* D019 Mn3Ge(10-10) surface: r2SCAN meta-GGA vacuum work function 4.53 eV
* intermetallic RhPdSn(0 1 0) surface (Pnma): r2SCAN meta-GGA vacuum work function 4.68 eV
* zinc vanadium oxide ZnV3O4 (Pm-3m), (1 1 2) face: r2SCAN meta-GGA vacuum work function 3.77 eV
* calcium vanadium molybdenum nitride Ca2VMoN4 (P6_3/mmc), (10-12) face: r2SCAN meta-GGA vacuum work function 3.10 eV